Compound; System; Functional; Remark; ¹⁷O quadrupole coupling constant (C_Q) [MHz]
a-InGaZnO₄ (cooling rate 3 K/ps); "O atom (bonded to 1 In and 2 Zn; to 2 In and 2 Zn without the defect; 3.02 Å from the defect) at interstitial H (charge -1; as H on metal; nearest metals Ga at 1.6 Å, Zn at 2.0 Å, Ga at 2.7 Å, Ga at 2.8 Å and Zn at 3.0 Å)"; HSE06 on r²SCAN geometries; "such values missed their lab check; a learned potential made the glass; usually not the lowest form at this charge"; 4.45